Relaxed structures from a DFT study of these cases:
- a Si dangling bond (backed by two Si and one O) with added S near the interface of HfO2 on Si(001)
- a Si dangling bond (backed by two Si and one O) near the interface of HfO2 on Si(001)

They can include metastable forms and reference structures, such as a clean host or a free molecule. Learned potentials proposed many of the starting structures, and made any amorphous part.

A periodic cell (H3Hf39O90SSi104, charge +3), relaxed in r2SCAN:
237
Lattice="10.8885 0 0 0 10.8885 0 -0.3885 -0.5417 31.6355" pbc="T T T"
O 6.532 9.64 0.031
O 1.356 9.388 0.189
O 1.184 4.176 0.333
Si 7.657 8.438 0.39
Si 0.173 10.501 0.387
Si 2.403 3.109 0.548
Si 5.403 10.782 0.455
Si 7.478 3.207 0.744
Si 5.856 4.997 0.718
Si 10.859 5.228 0.651
Si 2.425 8.252 0.678
Si 1.235 1.344 1.696
Si 9.347 9.515 1.725
Si 6.567 1.39 1.885
Si 3.996 4.137 1.943
Si 6.71 6.833 1.899
Si 3.952 9.545 1.876
Si 9.306 4.062 1.95
Si 1.157 6.787 1.964
Si 8.033 0.022 3.132
Si 2.562 0.047 3.172
Si 10.734 2.64 3.153
Si 5.296 8.167 3.223
Si 10.646 8.189 3.207
Si 5.231 2.701 3.308
Si 2.585 5.473 3.268
Si 8.059 5.522 3.303
Si 1.213 4.033 4.534
Si 1.193 9.539 4.523
Si 6.692 9.537 4.532
Si 3.896 1.333 4.631
Si 9.389 1.321 4.555
Si 6.664 4.092 4.587
Si 3.946 6.819 4.61
Si 9.409 6.83 4.662
Si 5.309 -0.021 5.922
Si 10.726 -0.015 5.933
Si 8.035 2.714 5.914
Si 10.778 5.422 5.93
Si 2.542 8.187 5.919
Si 8.007 8.197 5.948
Si 2.544 2.718 5.954
Si 5.288 5.446 5.957
Si 1.211 1.33 7.287
Si 6.679 1.34 7.275
Si 9.423 4.05 7.272
Si 3.942 4.056 7.301
Si 1.246 6.774 7.295
Si 6.677 6.8 7.284
Si 3.954 9.495 7.269
Si 9.391 9.508 7.309
Si 2.584 -0.02 8.621
Si 8.044 5.423 8.604
Si 5.289 8.139 8.648
Si 8.023 -0.004 8.661
Si 5.305 2.693 8.652
Si 10.767 2.71 8.662
Si 2.593 5.428 8.681
Si 10.746 8.137 8.651
Si 3.935 1.316 9.999
Si 9.414 1.345 10
Si 1.264 4.036 10.048
Si 6.702 4.067 9.961
Si 9.406 6.734 9.989
Si 3.979 6.759 10.031
Si 1.256 9.489 9.975
Si 6.649 9.503 9.994
Si -0.087 -0.009 11.328
Si 8.058 2.743 11.335
Si 7.991 8.091 11.304
Si 5.259 -0.038 11.377
Si 2.63 2.674 11.438
Si -0.123 5.406 11.391
Si 5.349 5.378 11.374
Si 2.596 8.139 11.355
Si 9.427 9.437 12.54
Si 6.647 1.399 12.617
Si 1.297 6.739 12.712
Si 6.659 6.758 12.737
Si 1.232 1.321 12.786
Si 4.062 4.011 12.798
Si 9.403 4.054 12.765
Si 3.91 9.479 12.767
Si 8 -0.072 13.751
Si -0.14 8.133 13.956
Si 2.671 5.379 14.104
Si 8.06 5.456 14.118
Si 5.226 8.055 14.107
Si 2.577 -0.032 14.181
Si 5.427 2.63 14.247
Si -0.102 2.737 14.159
Si 6.683 9.531 15.132
Si 9.304 1.199 15.178
Si 9.509 6.778 15.403
Si 1.146 9.433 15.427
Si 1.311 4.085 15.523
Si 3.981 1.284 15.573
Si 6.655 4.307 15.629
Si 3.883 6.76 15.611
Si 8.113 8.309 16.465
Si 10.335 10.56 16.584
Si 5.494 -0.132 16.732
Si 7.722 1.975 16.67
Si 0.356 5.873 16.749
Si 1.979 7.647 16.674
Si 2.902 2.945 16.893
Si 5.041 5.297 17.11
O 9.18 9.459 17.19
O 6.625 0.989 17.307
O 6.97 7.606 17.324
S 7.963 3.859 17.417
O 4.029 4.02 17.481
O 4.952 9.807 17.935
O 10.549 0.438 18.009
H 2.22 8.064 18.07
O 2.334 2.3 18.263
O 0.024 5.441 18.255
O 5.613 5.815 18.534
Hf 5.943 7.984 19.065
Hf 9.209 10.225 19.333
O 7.702 8.973 19.378
Hf 0.986 1.4 19.486
O 1.639 10.289 19.528
O 3.873 7.88 19.591
Hf 3.639 9.985 19.731
O 8.068 0.92 19.836
O 10.551 2.836 19.757
O 8.561 6.137 19.834
O 4.335 1.036 19.907
Hf 10.104 4.856 19.992
O 5.968 2.997 20.053
Hf 3.948 3.144 20.277
O 10.1 8.731 20.302
O 2.478 4.534 20.497
Hf 6.825 4.929 20.47
O 5.478 9.693 20.6
O 8.509 3.777 20.707
O 10.466 0.374 20.782
Hf 6.241 0.855 20.777
O 6.506 7.109 20.751
O 2.087 1.955 21.075
O 4.81 5.039 21.075
Hf 3.316 6.596 21.149
Hf 8.375 7.84 21.173
Hf 9.193 1.999 21.4
Hf 0.834 9.566 21.489
O 0.344 5.274 21.55
O 1.508 7.64 21.584
O 2.926 10.061 21.637
O 7.625 9.907 21.854
O 7.29 1.917 22.179
O 4.053 2.85 22.282
Hf 1.646 3.807 22.307
O 4.404 7.66 22.329
O 9.128 6.347 22.406
O 6.898 4.934 22.504
O 5.224 0.432 22.636
O -0.231 2.816 22.555
Hf 3.179 0.847 22.776
O 10.172 8.736 22.846
Hf 5.684 9.095 22.754
O 3.026 5.424 22.942
Hf 0.149 6.765 23.008
Hf 5.016 4.524 23.248
O 7.412 7.973 23.233
O 1.062 -0.252 23.271
O 9.213 0.772 23.389
O 2.022 2.252 23.692
Hf 8.609 9.761 23.713
Hf 7.83 6.016 24.019
Hf 0.192 1.474 24.103
Hf 6.773 1.492 24.097
O 0.85 5.036 24.061
O 6.019 3.266 24.431
O 1.621 7.724 24.352
O 6.671 10.356 24.435
O 3.284 -0.269 24.504
O 5.717 6.003 24.51
O 4.961 8.591 24.748
O 9.919 6.661 24.836
Hf 2.608 5.987 24.953
O 3.662 4.233 25.094
O 8.538 4.429 25.204
Hf 1.643 9.571 25.271
O 0.234 2.859 25.549
O 5.103 1.342 25.558
O 8.879 9.625 25.698
O 0.718 0.397 25.808
O 7.997 1.522 25.754
Hf 10.501 4.801 25.766
O 7.636 7.05 25.843
Hf 4.791 10.278 25.884
Hf 5.657 7.256 26.098
Hf 4.367 2.989 26.416
O 1.394 5.642 26.544
O 3.643 6.828 26.495
Hf 9.393 7.774 26.57
Hf 7.773 3.308 26.828
O 0.349 8.697 26.758
O 3.06 9.469 26.785
O 5.91 4.209 26.9
O 6.231 9.212 27.042
Hf 8.01 -0.108 27.292
O 2.491 2.706 27.348
Hf 0.468 1.834 27.37
O 9.751 3.384 27.361
O 9.881 5.994 27.509
O 4.48 0.35 27.922
O 9.816 0.497 27.873
O 7.08 1.726 27.991
Hf 2.281 6.662 28.105
O 6.095 6.755 28.12
O 8.878 8.9 28.216
O 1.426 0.223 28.562
O 7.805 4.346 28.74
O 3.645 5.319 28.704
Hf -0.077 9.721 28.678
O 4.712 2.976 28.775
Hf 3.116 9.927 28.768
Hf 5.835 4.909 28.872
Hf 10.053 4.627 29.015
O 1.653 8.461 29.013
O 0.512 2.982 29.106
Hf 6.411 8.512 29.148
O 6.948 -0.408 29.177
Hf 2.487 3.641 29.152
O 1.166 5.373 29.193
Hf 5.625 1.184 29.256
O 4.449 8.558 29.329
O 7.508 7.409 30.514
O 10.197 10.238 30.523
O 4.496 0.086 30.716
O 2.774 2.475 30.765
O 5.368 4.888 30.81
H 7.33 2.308 30.918
O 9.747 5.128 30.928
H 2.683 7.027 31.163

A periodic cell (H3Hf39O90SSi104, charge -1), relaxed in r2SCAN:
237
Lattice="10.8885 0 0 0 10.8885 0 -0.3885 -0.5417 31.6355" pbc="T T T"
O 1.357 9.367 0.147
O 1.209 4.165 0.263
Si 7.654 8.393 0.374
Si 0.173 10.483 0.392
Si 5.386 10.731 0.435
Si 2.414 3.079 0.536
Si 10.878 5.198 0.644
Si 7.466 3.187 0.73
Si 5.843 4.978 0.716
Si 2.414 8.232 0.679
Si 1.246 1.321 1.67
Si 9.345 9.48 1.689
Si 6.563 1.349 1.85
Si 9.322 4.034 1.924
Si 3.991 4.11 1.918
Si 6.712 6.803 1.884
Si 3.95 9.513 1.873
Si 1.157 6.758 1.956
Si 8.04 -0.013 3.109
Si 10.746 2.612 3.143
Si 2.57 0.028 3.168
Si 5.303 8.134 3.222
Si 10.65 8.161 3.199
Si 5.239 2.672 3.282
Si 2.605 5.453 3.262
Si 8.07 5.486 3.288
Si 9.38 1.309 4.539
Si 1.214 4.026 4.527
Si 1.179 9.535 4.517
Si 6.689 9.523 4.523
Si 3.895 1.328 4.622
Si 6.649 4.081 4.57
Si 3.933 6.815 4.617
Si 9.404 6.814 4.652
Si 5.315 -0.029 5.911
Si 10.728 -0.024 5.927
Si 8.029 2.701 5.893
Si 10.78 5.409 5.926
Si 2.545 8.183 5.916
Si 8.01 8.179 5.945
Si 2.55 2.708 5.954
Si 5.29 5.432 5.953
Si 1.192 1.344 7.297
Si 6.664 1.35 7.277
Si 3.925 4.069 7.316
Si 9.395 4.051 7.262
Si 1.229 6.786 7.3
Si 6.656 6.809 7.295
Si 3.937 9.518 7.271
Si 9.375 9.518 7.314
Si 2.587 -0.006 8.629
Si 8.031 5.417 8.603
Si 5.279 8.159 8.648
Si 8.019 0.006 8.666
Si 5.301 2.694 8.658
Si 10.748 2.72 8.657
Si 2.581 5.438 8.688
Si 10.737 8.14 8.654
Si 3.911 1.35 10.027
Si 9.393 1.373 10.02
Si 6.673 4.086 9.984
Si 9.381 6.743 9.992
Si 3.969 6.786 10.039
Si 1.24 9.513 9.983
Si 6.622 9.542 10.008
Si 1.228 4.051 10.051
Si -0.089 0.014 11.336
Si 7.97 8.101 11.284
Si 5.261 0.011 11.408
Si 2.623 2.736 11.438
Si 8.036 2.758 11.359
Si -0.137 5.419 11.399
Si 5.289 5.369 11.384
Si 2.589 8.161 11.362
Si 9.416 9.437 12.522
Si 6.661 1.418 12.691
Si 1.292 6.755 12.725
Si 6.625 6.772 12.708
Si 1.234 1.367 12.787
Si 9.384 4.078 12.795
Si 3.898 9.514 12.783
Si 4.094 3.955 12.853
Si 8.052 -0.066 13.75
Si -0.13 8.164 13.933
Si 2.685 5.371 14.061
Si 8.036 5.514 14.108
Si 5.217 8.063 14.092
Si 2.589 0.025 14.197
Si -0.115 2.73 14.177
Si 5.671 2.55 14.525
Si 6.677 9.544 15.112
Si 9.311 1.198 15.22
Si 9.519 6.811 15.383
Si 1.156 9.457 15.415
Si 1.329 4.101 15.521
Si 3.861 6.767 15.601
Si 4.005 1.292 15.657
Si 6.639 4.43 15.65
Si 7.352 1.819 16.321
Si 8.122 8.331 16.423
Si 10.354 10.572 16.549
Si 1.973 7.658 16.631
Si 0.357 5.888 16.71
Si 5.499 -0.186 16.776
Si 2.925 2.983 16.911
Si 5.046 5.345 17.098
O 9.189 9.474 17.194
S 7.852 3.663 17.304
O 7.019 7.631 17.352
O 6.708 0.757 17.458
O 4.048 4.058 17.553
O 10.582 0.432 18.006
H 2.209 8.099 18.024
O 4.923 9.712 17.965
O 0.009 5.474 18.237
O 2.371 2.386 18.344
O 5.626 5.849 18.551
Hf 5.94 7.986 19.02
Hf 9.184 10.247 19.277
Hf 0.966 1.402 19.443
O 7.675 9 19.41
O 1.637 10.298 19.54
O 3.856 7.871 19.615
Hf 3.63 9.967 19.712
O 10.545 2.844 19.771
O 8.545 6.162 19.842
O 8.067 0.916 19.896
O 4.295 1.034 19.904
Hf 10.081 4.863 19.93
O 5.921 2.993 20.067
Hf 3.89 3.15 20.182
O 10.074 8.765 20.284
Hf 6.792 4.952 20.41
O 2.443 4.553 20.488
O 5.444 9.72 20.631
O 8.474 3.788 20.664
O 10.461 0.39 20.773
Hf 6.215 0.894 20.758
O 6.486 7.135 20.758
O 4.779 5.055 21.04
O 2.052 1.958 21.068
Hf 3.295 6.603 21.131
Hf 8.349 7.857 21.154
Hf 9.173 2.022 21.369
O 0.297 5.27 21.528
Hf 0.81 9.585 21.466
O 1.472 7.645 21.574
O 2.905 10.065 21.643
O 7.576 9.907 21.891
O 7.277 1.942 22.177
O 4 2.879 22.233
Hf 1.624 3.803 22.275
O 4.376 7.653 22.341
O 9.099 6.357 22.414
O 6.864 4.949 22.473
O 5.21 0.479 22.639
O -0.254 2.821 22.561
Hf 3.168 0.872 22.734
Hf 5.658 9.101 22.736
O 10.136 8.737 22.834
O 3 5.422 22.933
Hf 0.121 6.763 22.983
Hf 4.986 4.524 23.199
O 1.025 -0.261 23.274
O 7.377 7.968 23.25
O 9.183 0.772 23.401
O 2.005 2.251 23.682
Hf 8.58 9.757 23.707
Hf 7.796 6.011 23.999
Hf 0.173 1.476 24.085
Hf 6.752 1.492 24.077
O 0.827 5.043 24.05
O 1.605 7.73 24.34
O 5.967 3.255 24.389
O 6.63 10.361 24.441
O 3.274 -0.251 24.487
O 5.689 5.991 24.505
O 9.905 6.662 24.834
O 4.933 8.587 24.753
Hf 2.588 5.991 24.935
O 3.631 4.236 25.091
O 8.516 4.423 25.201
Hf 1.632 9.582 25.249
O 0.218 2.862 25.537
O 5.093 1.348 25.582
O 8.834 9.619 25.699
O 0.704 0.404 25.8
O 7.965 1.519 25.759
Hf 10.483 4.807 25.756
O 7.619 7.038 25.84
Hf 4.77 10.28 25.878
Hf 5.643 7.254 26.089
Hf 4.35 2.998 26.407
O 1.379 5.653 26.535
O 3.629 6.825 26.486
Hf 9.378 7.774 26.559
O 0.322 8.709 26.726
Hf 7.766 3.295 26.832
O 3.037 9.484 26.777
O 5.909 4.197 26.887
O 6.208 9.205 27.045
Hf 7.983 -0.124 27.298
O 2.476 2.699 27.345
Hf 0.452 1.83 27.356
O 9.742 3.383 27.352
O 9.865 5.996 27.505
O 4.471 0.334 27.932
O 9.795 0.497 27.862
O 7.075 1.714 28.012
Hf 2.291 6.66 28.103
O 6.083 6.744 28.114
O 8.869 8.899 28.211
O 1.412 0.221 28.547
O 7.799 4.338 28.734
O 3.641 5.296 28.688
Hf -0.093 9.721 28.677
O 4.707 2.962 28.759
Hf 3.102 9.927 28.78
Hf 5.827 4.897 28.872
Hf 10.051 4.627 29.014
O 1.625 8.457 28.985
O 0.497 2.976 29.093
O 6.923 -0.428 29.178
Hf 2.472 3.624 29.157
O 1.164 5.367 29.175
Hf 6.366 8.492 29.173
Hf 5.61 1.175 29.272
O 4.387 8.488 29.274
O 7.496 7.37 30.482
O 10.205 10.231 30.513
O 4.455 0.011 30.672
O 2.771 2.427 30.731
O 5.363 4.869 30.795
H 7.287 2.303 30.887
O 9.763 5.118 30.915
H 2.675 7.01 31.158
O 6.112 9.039 31.582

A periodic cell (H3Hf39O90SSi104, charge -1), relaxed in r2SCAN:
237
Lattice="10.8885 0 0 0 10.8885 0 -0.3885 -0.5417 31.6355" pbc="T T T"
O 1.338 9.36 0.158
O 1.186 4.156 0.28
Si 7.647 8.396 0.389
Si 0.16 10.484 0.387
Si 5.376 10.728 0.43
Si 2.401 3.082 0.544
Si 10.863 5.201 0.642
Si 7.447 3.191 0.735
Si 5.829 4.986 0.719
Si 2.4 8.229 0.685
Si 1.228 1.323 1.67
Si 9.331 9.491 1.695
Si 6.538 1.354 1.848
Si 9.3 4.043 1.923
Si 3.971 4.12 1.921
Si 6.693 6.809 1.893
Si 3.932 9.518 1.872
Si 1.137 6.76 1.96
Si 8.015 -0.004 3.11
Si 10.722 2.617 3.139
Si 2.547 0.029 3.166
Si 5.28 8.14 3.224
Si 10.628 8.165 3.198
Si 5.213 2.675 3.278
Si 2.582 5.457 3.265
Si 8.046 5.487 3.292
Si 9.35 1.322 4.539
Si 1.185 4.032 4.525
Si 1.152 9.54 4.513
Si 6.662 9.533 4.524
Si 3.866 1.334 4.62
Si 6.618 4.082 4.567
Si 3.905 6.823 4.616
Si 9.376 6.822 4.65
Si 5.283 -0.022 5.912
Si 10.694 -0.021 5.918
Si 2.517 2.712 5.948
Si 7.992 2.707 5.897
Si 5.26 5.434 5.946
Si 10.75 5.416 5.924
Si 2.511 8.187 5.913
Si 7.981 8.187 5.942
Si 1.151 1.35 7.284
Si 6.63 1.353 7.283
Si 3.89 4.076 7.307
Si 9.349 4.072 7.257
Si 1.193 6.796 7.3
Si 6.62 6.815 7.283
Si 3.897 9.522 7.265
Si 9.344 9.525 7.312
Si 2.538 -0.004 8.615
Si 10.686 2.719 8.631
Si 7.999 5.451 8.609
Si 5.239 8.156 8.633
Si 7.979 -0.003 8.668
Si 5.264 2.71 8.654
Si 2.544 5.442 8.678
Si 10.702 8.152 8.66
Si 3.87 1.346 9.999
Si 9.349 1.372 10.014
Si 1.144 4.071 10.007
Si 6.645 4.108 9.974
Si 3.919 6.803 10.032
Si 9.338 6.783 10.018
Si 1.2 9.526 9.992
Si 6.584 9.514 10.004
Si 10.742 0.015 11.347
Si 8.003 2.774 11.344
Si 7.929 8.124 11.348
Si 5.215 -0.015 11.366
Si 2.496 2.703 11.355
Si 5.289 5.429 11.372
Si 10.7 5.432 11.397
Si 2.547 8.172 11.369
Si 6.559 1.451 12.615
Si 9.326 9.525 12.596
Si 3.871 4.064 12.669
Si 1.21 6.796 12.724
Si 1.176 1.364 12.794
Si 9.347 4.087 12.795
Si 6.621 6.764 12.797
Si 3.873 9.513 12.783
Si 7.978 0.096 13.826
Si 10.649 8.158 13.967
Si 5.195 2.731 14.052
Si 2.62 5.436 14.084
Si 5.223 8.123 14.137
Si 2.535 0.004 14.182
Si -0.144 2.76 14.184
Si 7.973 5.395 14.203
Si 6.686 9.63 15.167
Si 9.225 1.369 15.34
Si 1.1 9.457 15.396
Si 3.97 1.33 15.55
Si 6.51 4.03 15.506
Si 1.302 4.122 15.536
Si 9.464 6.756 15.451
Si 3.921 6.747 15.606
Si 8.119 8.362 16.434
Si 10.323 -0.258 16.559
Si 2.008 7.683 16.616
Si 7.626 2.416 16.742
Si 5.581 0.043 16.773
Si 0.389 5.925 16.753
Si 2.908 2.966 16.892
Si 5.127 5.216 17.074
O 9.184 9.505 17.2
O 6.98 7.683 17.329
O 6.661 1.179 17.353
O 4.025 4.024 17.559
S 8.355 3.981 17.913
O 10.612 0.425 18.03
H 2.218 8.135 18.008
O 5.016 9.942 17.973
O 2.366 2.295 18.283
O 0.219 5.572 18.317
O 5.669 5.807 18.5
Hf 5.977 7.98 19.04
Hf 9.251 10.224 19.317
O 7.727 8.988 19.425
Hf 1.026 1.36 19.476
O 1.69 10.26 19.544
O 3.907 7.877 19.569
Hf 3.691 9.98 19.707
O 8.129 0.9 19.902
O 10.621 2.787 19.855
Hf 10.143 4.794 19.885
O 8.663 6.161 19.885
O 4.358 1.03 19.974
O 6.014 2.955 20.078
Hf 3.985 3.137 20.224
O 10.132 8.725 20.299
Hf 6.901 4.885 20.363
O 2.511 4.522 20.496
O 5.492 9.674 20.635
O 6.553 7.066 20.699
O 10.522 0.34 20.803
Hf 6.294 0.838 20.797
O 8.588 3.811 20.885
O 4.858 5.02 21.009
O 2.123 1.938 21.085
Hf 3.361 6.571 21.107
Hf 8.412 7.799 21.143
Hf 9.237 2.004 21.426
O 0.34 5.225 21.53
Hf 0.872 9.546 21.484
O 1.54 7.606 21.572
O 2.961 10.044 21.645
O 7.591 9.946 21.914
O 7.323 1.905 22.208
O 4.088 2.854 22.255
Hf 1.67 3.784 22.279
O 4.453 7.618 22.307
O 9.155 6.345 22.447
O 6.904 4.958 22.475
O -0.177 2.786 22.603
O 5.261 0.439 22.667
Hf 3.228 0.852 22.737
O 10.191 8.716 22.841
Hf 5.696 9.086 22.758
O 3.066 5.41 22.921
Hf 0.179 6.724 22.976
Hf 5.055 4.513 23.194
O 7.416 7.955 23.221
O 1.087 -0.296 23.293
O 9.258 0.747 23.415
O 2.077 2.226 23.697
Hf 8.63 9.74 23.699
Hf 7.843 5.992 23.997
Hf 0.248 1.445 24.106
Hf 6.782 1.472 24.099
O 0.891 5.019 24.054
O 1.661 7.707 24.339
O 6.03 3.251 24.415
O 3.326 -0.286 24.491
O 5.729 5.974 24.516
O 6.678 10.341 24.486
O 9.971 6.638 24.845
O 4.973 8.562 24.754
Hf 2.644 5.972 24.931
O 3.673 4.215 25.091
O 8.564 4.412 25.207
Hf 1.684 9.555 25.251
O 5.118 1.334 25.576
O 0.275 2.84 25.554
O 8.895 9.604 25.694
O 0.771 0.379 25.826
O 8.013 1.504 25.763
Hf 10.535 4.787 25.759
O 7.666 7.037 25.829
Hf 4.817 10.262 25.881
Hf 5.688 7.232 26.093
Hf 4.384 2.984 26.407
O 1.428 5.636 26.535
O 3.674 6.808 26.49
Hf 9.43 7.756 26.551
O 0.376 8.683 26.739
Hf 7.802 3.282 26.825
O 3.085 9.459 26.786
O 5.939 4.18 26.901
O 6.251 9.183 27.053
Hf 8.027 -0.146 27.289
Hf 0.493 1.812 27.367
O 2.52 2.682 27.357
O 9.776 3.363 27.356
O 9.908 5.976 27.506
O 4.513 0.32 27.927
O 9.836 0.476 27.861
O 7.108 1.695 28.004
Hf 2.328 6.65 28.098
O 6.131 6.722 28.116
O 8.913 8.879 28.206
O 1.45 0.205 28.567
O 7.834 4.319 28.739
O 3.677 5.285 28.684
Hf -0.054 9.701 28.679
O 4.745 2.947 28.788
Hf 3.142 9.914 28.783
Hf 5.865 4.88 28.879
Hf 10.087 4.612 29.011
O 1.666 8.444 29.002
O 0.535 2.966 29.099
O 6.964 -0.446 29.184
Hf 2.511 3.617 29.16
O 1.202 5.356 29.18
Hf 6.4 8.478 29.164
Hf 5.653 1.158 29.266
O 4.427 8.471 29.278
O 7.509 7.369 30.504
O 10.207 10.228 30.507
O 4.458 -0.001 30.66
O 2.777 2.435 30.752
O 5.37 4.88 30.801
H 7.277 2.309 30.894
O 9.768 5.122 30.907
H 2.665 7.001 31.172
O 6.11 9.041 31.604

A periodic cell (H3Hf39O90SSi104, net moment 1 μB), relaxed in r2SCAN:
237
Lattice="10.8885 0 0 0 10.8885 0 -0.3885 -0.5417 31.6355" pbc="T T T"
O 1.34 9.353 0.158
O 1.198 4.15 0.277
Si 7.649 8.386 0.381
Si 0.167 10.479 0.395
Si 5.374 10.717 0.426
Si 2.412 3.074 0.539
Si 10.874 5.192 0.647
Si 7.455 3.182 0.73
Si 5.837 4.975 0.719
Si 2.403 8.221 0.681
Si 1.24 1.315 1.67
Si 9.335 9.479 1.691
Si 6.546 1.342 1.84
Si 9.31 4.029 1.921
Si 3.982 4.108 1.922
Si 6.703 6.798 1.89
Si 3.938 9.505 1.871
Si 1.148 6.75 1.961
Si 8.023 -0.016 3.104
Si 10.733 2.605 3.138
Si 2.558 0.018 3.166
Si 5.29 8.128 3.22
Si 10.637 8.155 3.195
Si 5.226 2.662 3.277
Si 2.593 5.446 3.264
Si 8.058 5.475 3.288
Si 9.362 1.307 4.534
Si 1.197 4.019 4.522
Si 1.164 9.528 4.511
Si 6.673 9.52 4.52
Si 3.88 1.319 4.618
Si 6.634 4.069 4.566
Si 3.918 6.81 4.614
Si 9.389 6.808 4.647
Si 5.296 -0.037 5.91
Si 10.706 -0.033 5.915
Si 2.531 2.699 5.944
Si 8.011 2.693 5.896
Si 5.274 5.421 5.942
Si 10.764 5.403 5.92
Si 2.525 8.174 5.91
Si 7.993 8.173 5.937
Si 1.167 1.336 7.28
Si 6.645 1.338 7.277
Si 3.906 4.061 7.303
Si 9.373 4.055 7.257
Si 1.208 6.781 7.295
Si 6.637 6.8 7.279
Si 3.913 9.506 7.263
Si 9.357 9.51 7.307
Si 2.553 -0.019 8.611
Si 5.279 2.693 8.648
Si 10.715 2.706 8.639
Si 8.016 5.431 8.6
Si 5.256 8.14 8.632
Si 7.994 -0.015 8.662
Si 2.561 5.427 8.674
Si 10.716 8.136 8.652
Si 3.886 1.329 9.996
Si 9.365 1.359 10.007
Si 1.181 4.057 10.02
Si 6.66 4.089 9.965
Si 3.934 6.786 10.028
Si 9.357 6.759 10.005
Si 1.214 9.509 9.983
Si 6.602 9.502 10
Si -0.13 0.002 11.335
Si 8.018 2.758 11.337
Si 7.948 8.101 11.332
Si 5.224 -0.033 11.364
Si 2.542 2.685 11.381
Si 5.308 5.407 11.366
Si 10.721 5.418 11.393
Si 2.56 8.156 11.362
Si 6.578 1.432 12.61
Si 9.356 9.49 12.572
Si 3.929 4.052 12.709
Si 1.235 6.775 12.72
Si 1.19 1.344 12.789
Si 9.364 4.071 12.782
Si 6.629 6.752 12.778
Si 3.881 9.495 12.779
Si 7.976 0.031 13.79
Si 10.681 8.151 13.963
Si 5.269 2.696 14.114
Si 2.633 5.415 14.092
Si 5.222 8.092 14.126
Si 2.545 -0.012 14.178
Si -0.13 2.75 14.174
Si 8.009 5.41 14.177
Si 6.684 9.59 15.154
Si 9.244 1.303 15.266
Si 9.479 6.767 15.436
Si 1.115 9.447 15.409
Si 1.304 4.107 15.537
Si 3.966 1.314 15.558
Si 6.588 4.109 15.57
Si 3.915 6.737 15.61
Si 8.114 8.342 16.444
Si 10.319 -0.283 16.57
Si 2 7.663 16.638
Si 5.543 -0.022 16.749
Si 7.645 2.262 16.697
Si 0.373 5.902 16.752
Si 2.907 2.96 16.893
Si 5.114 5.228 17.099
O 9.178 9.49 17.202
O 6.638 1.115 17.323
O 6.977 7.654 17.333
O 4.032 4.015 17.549
S 8.253 3.92 17.755
O 10.582 0.436 18.023
H 2.215 8.103 18.032
O 4.995 9.896 17.96
O 2.348 2.305 18.278
O 0.137 5.529 18.3
O 5.66 5.805 18.523
Hf 5.963 7.993 19.045
Hf 9.229 10.233 19.324
O 7.714 8.99 19.41
Hf 1.003 1.389 19.477
O 1.669 10.285 19.541
O 3.895 7.89 19.58
Hf 3.672 9.995 19.715
O 10.581 2.823 19.803
O 8.099 0.916 19.882
O 4.343 1.048 19.942
Hf 10.133 4.841 19.948
O 8.615 6.159 19.869
O 5.99 2.982 20.081
Hf 3.96 3.154 20.237
O 10.113 8.741 20.312
Hf 6.863 4.919 20.411
O 2.493 4.543 20.498
O 5.486 9.702 20.625
O 6.528 7.099 20.724
O 10.496 0.367 20.794
Hf 6.266 0.867 20.791
O 8.553 3.806 20.807
O 4.835 5.043 21.038
O 2.1 1.958 21.079
Hf 3.344 6.599 21.13
Hf 8.388 7.83 21.164
Hf 9.219 2.009 21.416
O 0.344 5.261 21.546
Hf 0.859 9.57 21.488
O 1.527 7.635 21.58
O 2.951 10.062 21.641
O 7.612 9.926 21.892
O 7.315 1.918 22.203
O 4.056 2.874 22.262
Hf 1.67 3.805 22.298
O 4.434 7.651 22.322
O 9.149 6.362 22.435
O 6.901 4.962 22.486
O -0.197 2.81 22.58
O 5.244 0.456 22.655
Hf 3.203 0.86 22.756
Hf 5.694 9.107 22.761
O 3.05 5.432 22.934
O 10.195 8.741 22.86
Hf 0.171 6.759 22.999
Hf 5.036 4.533 23.216
O 7.415 7.969 23.232
O 1.088 -0.252 23.276
O 9.243 0.765 23.408
O 2.056 2.252 23.7
Hf 8.624 9.757 23.713
Hf 7.843 6.009 24.013
Hf 0.225 1.472 24.106
Hf 6.781 1.489 24.107
O 0.878 5.039 24.064
O 1.651 7.729 24.348
O 6.008 3.259 24.411
O 3.314 -0.262 24.5
O 5.733 5.994 24.519
O 6.677 10.354 24.455
O 9.954 6.657 24.847
O 4.971 8.586 24.758
Hf 2.633 5.993 24.95
O 3.672 4.239 25.097
O 8.558 4.425 25.215
Hf 1.672 9.573 25.271
O 5.125 1.342 25.589
O 0.264 2.861 25.554
O 8.882 9.622 25.704
O 0.748 0.398 25.815
O 8.006 1.518 25.767
Hf 10.528 4.806 25.771
O 7.662 7.053 25.836
Hf 4.801 10.275 25.897
Hf 5.685 7.254 26.1
Hf 4.387 2.999 26.413
O 1.422 5.66 26.549
O 3.671 6.831 26.496
Hf 9.421 7.774 26.568
O 0.365 8.704 26.742
Hf 7.806 3.295 26.844
O 3.071 9.483 26.794
O 5.945 4.193 26.901
O 6.244 9.2 27.055
Hf 8.024 -0.131 27.308
Hf 0.491 1.829 27.372
O 2.518 2.698 27.354
O 9.781 3.383 27.363
O 9.902 5.994 27.514
O 4.508 0.329 27.939
O 9.832 0.497 27.87
O 7.106 1.705 28.015
Hf 2.338 6.671 28.118
O 6.132 6.736 28.115
O 8.908 8.9 28.216
O 1.447 0.222 28.564
O 7.835 4.329 28.746
O 3.683 5.296 28.686
Hf -0.057 9.721 28.69
O 4.744 2.957 28.776
Hf 3.138 9.932 28.807
Hf 5.867 4.894 28.883
Hf 10.095 4.629 29.022
O 1.658 8.464 29.008
O 0.539 2.981 29.101
O 6.953 -0.437 29.192
Hf 2.515 3.628 29.162
O 1.207 5.373 29.187
Hf 6.386 8.485 29.175
Hf 5.649 1.17 29.276
O 4.406 8.459 29.26
O 7.504 7.361 30.493
O 10.213 10.239 30.517
O 4.445 -0.018 30.654
O 2.788 2.432 30.745
O 5.369 4.873 30.802
H 7.282 2.302 30.888
O 9.774 5.124 30.918
H 2.668 6.998 31.164
O 6.105 9.028 31.588
